DFT results

compound	system	functional	remark	largest harmonic wavenumber [cm-1]
[Au(C3H4N2)(OH)] species in an aqueous medium	linear, singlet, ligand bound by 1 ring N, protonated at ring N; ligand, in any protonation state: pyrazole	B3LYP-D4/C-PCM with no outer waters	-	3785
[Cu(NH3)2(H2O)4]²⁺(aq)	octahedral structure, 2S + 1 = 2	B3LYP-D4/C-PCM with no outer waters	-	3834
aqueous [Mn(OH)4(H2O)2]⁻	octahedral, quintet	B3LYP-D4/C-PCM with no outer waters	a structure keeps a stray imaginary mode	3840
aqueous [CoF5(H2O)]²⁻ ion	octahedral, spin multiplicity 1	B3LYP-D4/C-PCM with no outer waters	a species may have a lower form	3775
[Hf(CH4N2O)(OH)4(H2O)] species in an aqueous medium	octahedral, singlet, ligand bound by 1 carbonyl O; ligand, in any protonation state: urea	B3LYP-D4/C-PCM with no outer waters	-	3856
aqueous [Ru(CH2N4)(OH)(H2O)4]²⁺	octahedral, doublet, ligand bound by 1 ring N, protonated at ring N; ligand, in any protonation state: tetrazolate	B3LYP-D4/C-PCM with no outer waters	-	3802
aqueous [CeF3(H2O)3]	distorted octahedral, doublet	B3LYP-D4/C-PCM with no outer waters	-	3840
aqueous [CrO3F]⁻	tetrahedral, singlet	B3LYP-D4/C-PCM with no outer waters	-	991
aqueous-phase [Sn(C2H4O2)(OH)(H2O)2]+	distorted seesaw, singlet, ligand bound by 1 carboxyl O, protonated at carboxyl O; ligand, in any protonation state: acetate	B3LYP-D4/C-PCM with no outer waters	-	3817
aqueous [Ti(C3H6NO2)(OH)3(H2O)]	distorted octahedral, singlet, ligand bound by 1 amine N and 1 carboxyl O; ligand, in any protonation state: L-alaninate	B3LYP-D4/C-PCM with no outer waters	-	3832
[WO3(OH)]- in aqueous media	singlet tetrahedral complex	B3LYP-D4/C-PCM with no outer waters	-	3773
[Fe(C2H5N4)(OH)(H2O)4]³⁺ dissolved in water	octahedral, sextet, ligand bound by 1 ring N, protonated at ring N ×2; ligand, in any protonation state: 3-amino-1,2,4-triazole	B3LYP-D4/C-PCM with no outer waters	-	3812
aqueous [MoO4]²⁻ ion	singlet tetrahedral complex	B3LYP-D4/C-PCM with no outer waters	-	895
aqueous C6H18N4	singlet; ligand, in any protonation state: triethylenetetramine	B3LYP-D4/C-PCM with no outer waters	-	3566
[Al(C5HF6O2)(H2O)4]²⁺(aq)	octahedral, singlet, ligand bound by 2 carbonyl O; ligand, in any protonation state: hexafluoroacetylacetonate	B3LYP-D4/C-PCM with no outer waters	-	3800
aqueous [Ca(C6H4O2)(H2O)6]	capped octahedral, singlet, ligand bound by 1 phenolic O; ligand, in any protonation state: catecholate	B3LYP-D4/C-PCM with no outer waters	-	3850